Ba3P3I2 (Pnma) was studied in r²SCAN+rVV10, where its E_form equals -1.52 eV atom⁻¹.
Within r²SCAN shifted to the HSE06 gap, monoclinic Pt₂CoK₂S₄ (C2/m) is found to have a refractive index extrapolated to infinite wavelength of 2.47, an electronic contribution to the dielectric constant of 6.10, an index of refraction n for 589 nm light of 2.82, a zero-frequency electronic birefringence Δn(0) of 0.275, an optical birefringence at 589 nm of 0.454 and a direct absorption edge (α = 1 μm⁻¹) of 2.19 eV.
Within r²SCAN+rVV10, monoclinic HgGeSe (C2/m) is found to have a L* of 72, a CIELAB a* of -2, a b* coordinate in CIELAB colour space of 0.00 and a CIELAB chroma of 2.
Within r2SCAN, tetragonal Sn₂Pd₉Zr (P4/mmm) is found to have an optical absorption per unit volume of a small spherical particle in water between 400 and 700 nm of 13 μm²/μm³ and an optical absorption per unit volume of a small spherical particle in water between 700 and 1350 nm of 3.0 μm²/μm³.
orthorhombic InCuTeS (I2₁2₁2₁) was studied in r²SCAN+rVV10, where its absolute value of the nuclear quadrupole coupling constant of indium equals 67.0 MHz, its highest NQR transition frequency for In equals 11.1 MHz, its electric field gradient Vzz at Te equals -26.7 ×10²¹ V/m², its Te-site field-gradient asymmetry parameter equals 0.72, its electric field gradient Vzz at S equals -6.94 ×10²¹ V/m² and its S-site field-gradient asymmetry parameter equals 0.37.
orthorhombic RuNi₁₄Co (Amm2) was studied in r2SCAN, where its avg. Bader charge (Co) equals 0.21 e, its avg. Bader charge (Ni) equals 0.00 e and its avg. Bader charge (Ru) equals -0.16 e.
Within r2SCAN, monoclinic IrLaC₂ (Cc) is found to have an electric field gradient Vzz at La of -4.23 ×10²¹ V/m², a La-site field-gradient asymmetry parameter of 0.87, an absolute value of the nuclear quadrupole coupling constant of lanthanum of 21.1 MHz and a highest NQR transition frequency for La of 4.14 MHz.
monoclinic PaBeCsS₄ (P2₁/m) was studied in r²SCAN+rVV10, where its Bader volume averaged over Cs sites equals 36.6 Å^3, its Bader volume averaged over Be sites equals 1.9 Å^3, its Bader volume averaged over Pa sites equals 18.5 Å^3 and its Bader volume averaged over S sites equals 28.7 Å^3.
Within r2SCAN, trigonal WV₈Nb₃ (P3m1) is found to have an absorptive part of the interband relative permittivity at 0.5 eV of 63, an absorptive part of the interband relative permittivity at 0.75 eV of 50, an absorptive part of the interband relative permittivity at 1 eV of 52, an absorptive part of the interband relative permittivity at 1.25 eV of 46, an absorptive part of the interband relative permittivity at 1.5 eV of 45 and an absorptive part of the interband relative permittivity at 2 eV of 39.
tetragonal Ag₄TeO₅ (I4/m) was studied in r2SCAN, where its calculated lowest direct energy gap with spin–orbit effects equals 0.26 eV.
Within r2SCAN, tetragonal Co₂CaSiP (I4mm) is found to have an average volume per atom of 14.3 Å3/atom.
monoclinic Cd₂Ba₃As₄ (C2/m) was studied in r²SCAN+rVV10, where its optical absorption per unit volume of a small spherical particle in water between 400 and 700 nm equals 7.3 μm²/μm³ and its optical absorption per unit volume of a small spherical particle in water between 700 and 1350 nm equals 0.97 μm²/μm³.
Within r2SCAN, tetragonal ZrY₂Ge₂ (P4/mbm) is found to have an avg. Bader charge (Y) of 1.52 e, an avg. Bader charge (Zr) of 0.52 e and an avg. Bader charge (Ge) of -1.78 e.
Within r2SCAN, trigonal Cd₂HgTl₃F₉ (P3̄m1) is found to have a Bader volume averaged over Tl sites of 29.2 Å^3, a Bader volume averaged over Hg sites of 16.9 Å^3, a Bader volume averaged over Cd sites of 13.5 Å^3 and a Bader volume averaged over F sites of 14.7 Å^3.
Within r2SCAN, tetragonal Ag₂Cu (I4/mmm) is found to have a stiffness matrix element C11 of 147 GPa, a stiffness matrix element C12 of 88.8 GPa, a stiffness matrix element C13 of 109 GPa, a stiffness matrix element C33 of 129 GPa, a stiffness matrix element C44 of 53.5 GPa and a stiffness matrix element C66 of 36.7 GPa.
Mg5Au4Sn (P4/mmm) was studied in r2SCAN, where its number of electrons in occupied 5d states per Au atom equals 9.8, its band center ε_5d − EF of occupied Au states equals -5.10 eV, its number of electrons in occupied 5s states per Sn atom equals 1.8, its band center ε_5s − EF of occupied Sn states equals -7.24 eV, its number of electrons in occupied 5p states per Sn atom equals 3.3 and its band center ε_5p − EF of occupied Sn states equals -3.10 eV.
orthorhombic NpZnSr₂S₅ (Cmc2₁) was studied in r2SCAN, where its hole effective mass along the a axis equals 1.9 m_0 and its hole eff. mass (c direction) equals 27 m_0.
orthorhombic BaB₄O₇ (Pmn2₁) was studied in r2SCAN, where its shear modulus equals 129 GPa, its modulus of elasticity equals 308 GPa, its Poisson's ratio ν equals 0.20, its D_calc equals 4.56 g/cc, its bulk modulus equals 169 GPa and its A^U equals 0.07. In experiments on BaB4O7 (monoclinic, P21/c), the density is 3.57 g/cm³ (single crystal).
Within r²SCAN+rVV10, 121Sb Mössbauer spectroscopy of trigonal CaRbSbBr₆ (P312) is found to have an isomeric shift of Sb referred to InSb of -9.86 mm/s, an eQV_zz(Sb) of 0.21 mm/s, an electric field gradient Vzz at Sb of -0.47 ×10²¹ V/m² and a Sb-site field-gradient asymmetry parameter of 0.00.
Within r²SCAN+U, orthorhombic MnKRbO₄ (Pnma) is found to have a CBM effective mass of 4.30 m_0.
rhombohedral Na₃TeO₃F₃ (R3) was studied in r2SCAN, where its in-plane (ab) hole effective mass equals 8.5 m_0.
tetragonal GaPt₅Ni₂Y₂ (P4/mbm) was studied in r2SCAN, where its on-site magnetic moment m_Ni equals 0.25 Bohr magnetons.
orthorhombic AgCeRbS₃ (Cmcm) was studied in r²SCAN+rVV10 shifted to the HSE06 gap, where its a-axis refractive index at 589 nm equals 3.13, its refractive index nb at 589 nm equals 2.45 and its refractive index n in the crystallographic c direction at λ = 589 nm equals 3.41.
Within r²SCAN+rVV10, Nb2Te (P4/nmm) is found to have an average interband contribution to Im(ε) in the 800–2500 nm range of 37.